Crystal; Space group; experimental value; Functional; B0 [GPa]
orthorhombic Y2BeSi; No. 38; -; r2SCAN; 76
LuHfCuAl3; R3m; -; r2SCAN; 112
rhombohedral ZnInSbTe; No. 160; -; r²SCAN+rVV10; 47
orthorhombic SrLa3Cu2N4; No. 38; -; r2SCAN; 104
hexagonal NaInN; No. 194; -; r2SCAN; 27
tetragonal MnRhSb; No. 129; -; r2SCAN; 98
leiteite ZnAs2O4; -; -; r²SCAN+rVV10; 40
La4Zn3O9; Pnma; -; r2SCAN; 107
orthorhombic PbO; -; bulk modulus = 22.7 GPa (massicot, single crystal, isothermal, single-crystal XRD compression); r2SCAN; 20
hexagonal NaBa2BiSe; No. 194; -; r2SCAN; 29
orthorhombic BaNiO2; No. 63; -; r²SCAN+U; 85
rhombohedral Co2Ni5Ga4Sb4; No. 160; -; r²SCAN+rVV10; 143
tetragonal WBO4; No. 141; -; r²SCAN+U; 277
trigonal Au3Ti6N4; No. 156; -; r2SCAN; 198
NaLiHgSiS4; I-4; -; r²SCAN+rVV10; 40
monoclinic Nb2Mo4C5; No. 12; -; r2SCAN; 248